{"formula": "ZnGaInO₄", "sg": "Imma", "case": "neutral O self-interstitial, 28-atom cell", "xc": "PBE0@PBE", "calculated largest energy gap near the Fermi level [eV]": 3.779, "calculated ε(lowest unoccupied) − ε(highest occupied) [eV]": 3.779, "experiment": "undoped ZnGaInO4 (R-3m): band gap 3.5 eV (single crystal)"}
{"formula": "α-HFeO₂", "case": "neutral Fe vacancy, 32-atom cell", "xc": "DFT (PBE)", "total magnetization of the cell [μB]": 3.973, "largest local magnetic moment (spin contribution) [μB]": 3.655}
{"formula": "GeSc2Se2Te2", "sg": "Imm2", "case": "As substituting for Se (4-fold site), 25% As", "xc": "DFT (r2SCAN)", "lattice parameter a [angstrom]": 5.653, "b [angstrom]": 5.704, "cell length c [angstrom]": 11.59, "avg. dopant–NN distance (4 neighbors) [angstrom]": 2.706, "change in average atomic volume [%]": 0.409}
{"formula": "As2Se3", "case": "sheet", "xc": "DFT (LDA)", "electron affinity (EA) [eV]": 3.70}
{"formula": "PdAg₂O₂", "sg": "Immm", "case": "(010) slab, 9.1 Å film", "xc": "LAK", "remark": "doubtful: it includes the strain energy of another functional's geometry", "surface energy [J/m2]": 0.77}
{"formula": "HfZrO4", "sg": "Pc", "case": "(010) surface, 10.5 Å film", "xc": "DFT (PBE)", "remark": "doubtful: the cells may differ in a second way, such as a distortion that only some of them made, so their differences needn't come from the stated change", "IP [eV]": 7.35}
{"formula": "SrBaF₂I₂", "sg": "R-3m", "case": "(11-20) slab, 6.4 Å film", "xc": "DFT (PBEsol)", "electron affinity (EA) [eV]": 2.29}
{"formula": "ZrHfCN", "sg": "R3m", "case": "B atom occupying a N lattice site (next to 6 Hf), 1 in 8", "xc": "DFT (PBEsol)", "near-Fermi-level density of states (DOS, window half-width ≈ 0.4 eV) [states/eV per atom]": 0.222}
{"formula": "Mo₂WTa₃", "sg": "Amm2", "case": "(010) slab, 4.8 Å film", "xc": "DFT (PBEsol)", "WF [eV]": 3.96}
{"formula": "Be3CdS3Se", "sg": "R3m", "case": "(11-20) surface, 7.2 Å film", "xc": "DFT (PBEsol)", "calculated band-gap energy [eV]": 2.26}
{"formula": "Ta₃C₂P", "sg": "R32", "xc": "DFT (PBEsol)", "cell volume per atom [Å³ per atom]": 12.8}
{"formula": "Zn₃CdS₃Se", "sg": "P3m1", "case": "Al atom occupying a Zn lattice site (next to 4 S), under +3% of biaxial strain in the (0001) plane (on the ordered crystal's own axes), 1 in 12", "xc": "DFT (PBE)", "ΔE_sub [eV]": 0.68}
{"formula": "Pb₃GeSe₄", "sg": "I4/mmm", "xc": "DFT (LDA)", "bulk modulus B [GPa]": 62}
{"formula": "SnTi₃S₈", "sg": "P-3m1", "case": "neutral S self-interstitial, 36-atom cell", "xc": "DFT (LDA)", "remark": "doubtful: the average over energy may be far from the value at the Fermi level itself, and can even change the other way", "near-Fermi-level density of states (DOS, window half-width ≈ 0.4 eV) [states/eV per atom]": 0.181}
{"formula": "InAlSc₂N₄", "sg": "Cmmm", "xc": "SCAN", "mh* (harmonic average over directions) [m_e]": 0.334}
{"formula": "TaAl12", "sg": "Im-3", "xc": "DFT (PBE)", "remark": "doubtful", "near-Fermi-level density of states (DOS, window half-width ≈ 0.4 eV) [states/eV per atom]": 0.466}
{"formula": "BiSb3Se2Te2S2", "case": "sheet", "xc": "DFT (PBEsol)", "IP [eV]": 5.18}
{"formula": "rutile HfO₂", "sg": "P4₂/mnm", "case": "(001) slab, 6.4 Å film", "xc": "HSE06@PBE", "electron affinity (EA) [eV]": 1.90, "experiment": "HfO2 (phase not stated): electron affinity 2.5 eV"}
{"formula": "B2 OsZr", "case": "Co atom occupying an Os lattice site, 25% Co", "xc": "DFT (PBE)", "near-Fermi-level density of states (DOS, window half-width ≈ 0.4 eV) [states/eV per atom]": 0.423, "spin polarization near the Fermi level [%]": 26.03, "total magnetization of the cell [μB]": 1.042, "largest local magnetic moment (spin contribution) [μB]": 1.216}
{"formula": "SrS", "case": "slab cut parallel to the (001) plane, about 12 Å thick, with Mg for the outermost Sr", "xc": "PBE0@PBE", "calculated band-gap energy [eV]": 3.33}
{"formula": "ZnBeO₂", "sg": "P3m1", "case": "Cd atom occupying a Zn lattice site, 1 in 9", "xc": "DFT (PBE)", "ΔE_sub [eV]": 1.79}
{"formula": "4H-RuBaO₃", "case": "neutral Ru vacancy, 40-atom cell, from the pure elements", "xc": "PET-OMat-S (machine-learned potential)", "formation energy [eV]": 1.18}
{"formula": "MoSe₂", "case": "atomically thin sheet", "xc": "PW91", "electron affinity (EA) [eV]": 3.78}
{"formula": "CaCO₃", "sg": "Pnma", "xc": "mBJ", "electron effective mass m* [m_e]": 1.25}